DFT results

Task: estimate the r2SCAN+rVV10 result for an unsupported 8-cation-layer (011) slab cleaved from ferroelectric o-HfO2 (Pca21) (c as the polar axis, uptake of 2 H2O per surface in a 37 Å² cell) (remark: not checked against measurements).
Answer: average Bader charge on the cations of cation plane 1, counting from the surface with positive polarization charge 2.63 e, average Bader charge on the cations of cation plane 2, counting from the surface with positive polarization charge 2.66 e, average Bader charge on the cations of cation plane 3, counting from the surface with positive polarization charge 2.65 e, average Bader charge on the cations of cation plane 4, counting from the surface with positive polarization charge 2.66 e, average Bader charge on the cations of cation plane 5, counting from the surface with positive polarization charge 2.66 e and average Bader charge on the cations of cation plane 6, counting from the surface with positive polarization charge 2.66 e

Task: estimate the harmonic transition-state theory on RPBE//rev-vdW-DF2 result for the reaction cyclo[C(CH2CH3)(O)CHCHCHCH]* → (EtCp)* + O* on Ru(10-15).
Answer: log10 k_fwd (s⁻¹) at 200 °C 11.0, log10 k_fwd (s⁻¹) at 300 °C 11.3, log10 k_fwd (s⁻¹) at 400 °C 11.6 and log10 of the site-normalized backward rate constant in s⁻¹ at unit coverages, 300 °C -3.7